According to DFT-HSE06, a Cl atom occupying a S lattice site in TiS2 (titanium(IV) sulfide) in No. 166 has a (0/1+) thermodynamic transition level above the valence band edge of 0.66 eV and a (0/1+) thermodynamic transition level below the conduction band edge of 0.00 eV.